Calculated properties

vdW-DF3-opt1 gives I substituting for Te in InGa3TeSe3 (P3m1) (1 in 4) (remark: doubtful: it includes the strain energy of another functional's geometry) a substitution energy of 0.1 eV.

HSE06 gives an oxygen-on-nitrogen substitution (O_N) (next to 1 Ge and 3 Si) in ordered Sn₀.₅GeSi₁.₅N₄ (R3̄m, no. 166) (1 out of 16) (remark: doubtful: the cell isn't fully relaxed) a substitution energy of -1.4 eV.

LDA predicts that a zinc-on-copper substitution (Zn_Cu) in CuH₆N₂Br (C2/c, no. 15) (1 out of 4) (remark: doubtful: it includes the strain energy of another functional's geometry) has a substitution energy of 1.3 eV.

r2SCAN gives a zirconium-on-titanium substitution (Zr_Ti) in Ti₂Rh₆B (Fm3̄m, no. 225) (1 out of 8) a substitution energy of -0.6 eV.

HSE06 predicts that a tin-on-silicon substitution (Sn_Si) in A15 Mo₃Si (Pm3̄n, no. 223) (1 out of 8) (remark: doubtful: it includes the strain energy of another functional's geometry) has a substitution energy of 1.9 eV.

r2SCAN+D3(BJ)-ATM gives a hafnium-on-gallium substitution (Hf_Ga) (site 2 of 2) in monoclinic Ga₂S₃ (1 out of 12) (remark: doubtful: it includes the strain energy of another functional's geometry) a substitution energy of -0.3 eV.

r2SCAN gives an antimony-on-selenium substitution (Sb_Se) in Zn₃Se₂Te (Imm2, no. 44) (1 out of 10) a substitution energy of 2.5 eV.

r2SCAN predicts that a phosphorus-on-arsenic substitution (P_As) (next to 3 Ga and 1 In) in ordered In₀.₅Ga₀.₅As (Pmm2, no. 25) (1 out of 12) has a substitution energy of 0.0 eV.

PBEsol gives a zinc-on-gallium substitution (Zn_Ga) (next to 3 P and 1 Sb) in ordered Ga₀.₅Al₀.₅P₀.₇₅Sb₀.₂₅ (Pm, no. 6) (1 out of 8) a substitution energy of 0.5 eV.

PBEsol gives a boron-on-germanium substitution (B_Ge) in stannite-type Cu₂ZnGeS₄ (1 out of 4) a substitution energy of 0.3 eV.

r2SCAN gives a bismuth-on-cadmium substitution (Bi_Cd) in ordered Mg₀.₅Cd₀.₅SiP₂ (I4̄, no. 82) (1 out of 4) a substitution energy of 2.6 eV.

SCAN+rVV10 gives a tin-on-indium substitution (Sn_In) (site 2 of 2) in Y₉In₃N₂ (P3̄m1, no. 164) (1 out of 6) (remark: doubtful: it includes the strain energy of another functional's geometry) a substitution energy of -0.2 eV.

r2SCAN+D3(BJ)-ATM gives Ge substituting for Tl in TlGaF6 (R-3) (1 in 4) a substitution energy of -1.5 eV.

r2SCAN predicts that an oxygen-on-arsenic substitution (O_As) in ordered In₀.₂Ga₀.₈P₀.₆As₀.₄ (I4̄m2, no. 119) (1 out of 6) has a substitution energy of -1.1 eV.

r2SCAN predicts that an iron-on-vanadium substitution (Fe_V) (5-fold site) in V₄N₃ (I4/mmm, no. 139) (1 out of 20) (remark: doubtful) has a substitution energy of 1.9 eV.

r2SCAN+rVV10 predicts that Cl substituting for Se (site 4 of 4) in Mg3Pb4S3Se4 (Cm) (1 in 12) has a substitution energy of -0.4 eV.